Calculated properties

transition-state theory on RPBE//r²SCAN+rVV10 run on amorphous Si3N4 with NH2 and NH surface densities of 4.3 and 4.3 nm⁻², etch step (*N)2(*NH)Si(NH2) + HCl(g) → (*N)2(*NH)SiCl + NH3(g) (HCl replacing NH2), at the Si that starts bonded to N at 1.71, N at 1.71, N at 1.81 and N at 1.85 Å, whose 1.71 Å bond breaks, 1.16 nm² cell (remark: r2SCAN+rVV10 missed its lab check on barriers; a higher saddle may lie on the way; its edge-sharing tetrahedra may be unusually reactive; one patch of a glass that a learned potential made; one site of one small amorphous model; the saddle covers only a later part of the step; the surface is metastable, as it has a lower form) finished: decadic logarithm of the barrier-crossing frequency per vacant site in s⁻¹ from the gas at 1 Torr and 250 °C = -8.8, decadic logarithm of the barrier-crossing frequency per vacant site in s⁻¹ from the gas at 1 Torr and 600 °C = -4.3
transition-state theory on r²SCAN+rVV10 run on bare InAs(001)-β2(2×4), reaction GaCl3(g) → GaCl2* + Cl* (dissociative adsorption) at the two atoms of one dimer (bare As and bare As), the dimer is a top one, 2.96 nm² cell (remark: this method missed its lab check on barriers; a lower path may exist) finished: log10 of the number of barrier crossings per second per free site from the gas at 1 Torr, 550 °C = -0.4, log10 of the number of barrier crossings per second per free site from the gas at 1 Torr, 700 °C = 0.0, log₁₀ of the first-order rate constant for reaction from the adsorbed state, in s⁻¹, at 400 °C = -2.0, log₁₀ of the first-order rate constant for reaction from the adsorbed state, in s⁻¹, at 550 °C = 0.8, log₁₀ of the first-order rate constant for reaction from the adsorbed state, in s⁻¹, at 700 °C = 2.7